We ran r²SCAN on CsMnTlF6 (Imma) and found that its net magnetic moment is 0.00 μB per atom.
We ran GGA-PBEsol on Nb2TiVO8 (niobium titanium vanadium oxide) (Pmmm, No. 47) (+3% biaxial strain parallel to (001)) and found that its net magnetic moment is 0.17 μB per atom.
We ran HSE on iron selenide (FeSe) (Cmme, No. 67) (+2.4% biaxial strain parallel to (001)) and found that its net magnetic moment is 0.00 μB per atom.
When VRuNiSi (I-4m2) (at 16 GPa) is calculated with GGA-PBEsol, the net magnetic moment is 0.29 μB per atom.
When intermetallic TiAu2 (I4/mmm, No. 139) is calculated with r²SCAN, the net magnetic moment is 0.18 μB per atom.
We ran GGA-PBEsol on Mg3CuO4 (magnesium copper oxide) (C2/m, No. 12) and found that its net magnetic moment is 0.12 μB per atom.
We ran PBE+U on Sr3Mn10O17 (R-3m) and found that its net magnetic moment is 1.40 μB per atom.
We ran r²SCAN on MnFe2NiB2 (manganese iron nickel boride) (Fmm2, No. 42) ([100]–[010] shear strain: +1.8%) and found that its net magnetic moment is 1.20 μB per atom.
When NiAs-type chromium(II) selenide ([1-100]–[0001] shear strain: +5.4%) is calculated with WC (remark: not the ground state), the net magnetic moment is 1.89 μB per atom.
We ran PBE+U on Bi2FeAlO6 (C2/m) (at 2 GPa) (remark: doubtful: the result may owe much to the strain of another method's geometry) and found that its net magnetic moment is 0.50 μB per atom.
We ran GGA-PBEsol on Fe3AlH (Pm-3m) (-1.6% uniaxial strain along [110]) and found that its net magnetic moment is 1.22 μB per atom.
When NdTe (Fm-3m) is calculated with r²SCAN, the net magnetic moment is 1.84 μB per atom.
When NiFe (R-3m) (+0.8% biaxial strain in the (0001) plane) is calculated with GGA-PBE, the net magnetic moment is 1.63 μB per atom. Experiment gives unstrained Fe0.5Ni0.5 (alloy, Fm-3m) a saturation moment per atom of 1.56 μB (single crystal, 300 K, disordered, volume magnetization).
When Cu2CdSnO4 (copper cadmium tin oxide) (P-3m1, No. 164) (at 20 GPa) is calculated with RPBE+D3, the net magnetic moment is 0.00 μB per atom.
When CoZnO2 (cobalt zinc oxide) (P-4m2, No. 115) is calculated with AM05, the net magnetic moment is 0.00 μB per atom.
We ran LDA (VWN) on intermetallic MnFe3 (P2/m, No. 10) ([001]–[010] shear strain: +1.12%) and found that its net magnetic moment is 1.70 μB per atom.
When Sb2IrCoO6 (P4mm, No. 99) is calculated with rev-vdW-DF2, the net magnetic moment is 0.27 μB per atom.
We ran GGA-PBE on BaPbRu2O6 (barium lead ruthenium oxide) (P4_2/mcm, No. 132) and found that its net magnetic moment is 0.31 μB per atom.
When Sr2CaFeO4 (strontium calcium iron oxide) (Pmmm, No. 47) is calculated with GGA-PBE, the net magnetic moment is 0.42 μB per atom.
We ran PBE+U on NaSrVO4 (sodium strontium vanadium oxide) (Pnma, No. 62) and found that its net magnetic moment is 0.00 μB per atom.
We ran GGA-PBE on intermetallic MnFe2Ni9 (P4/mmm, No. 123) (+0.5% biaxial strain parallel to (001)) and found that its net magnetic moment is 1.20 μB per atom.
When intermetallic Ag2CoAl (P3m1, No. 156) (at 2.5 GPa) is calculated with GGA-PBEsol, the net magnetic moment is 0.26 μB per atom.
When VSe (Cmcm) is calculated with HSE, the net magnetic moment is 0.00 μB per atom.
We ran GGA-PBE on NbVO4 (niobium vanadium oxide) (I4_1md, No. 109) and found that its net magnetic moment is 0.33 μB per atom.
We ran r²SCAN on clinopyroxene CaFeSi2O6 (AFM stacking of FM (001) layers) and found that its net magnetic moment is 0.00 μB per atom.
When Ba4MnNbO8 (barium manganese niobium oxide) (Cmmm, No. 65) is calculated with r²SCAN, the net magnetic moment is 0.00 μB per atom.
When Co6AgNi (P-6m2) is calculated with revTPSS, the net magnetic moment is 1.40 μB per atom.
We ran GGA-PBE on LuCoB4 (lutetium cobalt boride) (Pbam, No. 55) and found that its net magnetic moment is 0.00 μB per atom.
We ran GGA-PBE on Cs2NaMnF6 (Fm-3m) and found that its net magnetic moment is 0.40 μB per atom.
When Rb2MnFeF6 (rubidium manganese iron fluoride) (P4/mmm, No. 123) is calculated with PBE+U, the net magnetic moment is 0.00 μB per atom.
We ran r²SCAN on intermetallic CoPt2Al (P3m1, No. 156) (at 10 GPa) and found that its net magnetic moment is 0.43 μB per atom.
We ran r²SCAN on Co3TeF12 (I4/mmm) and found that its net magnetic moment is 0.28 μB per atom.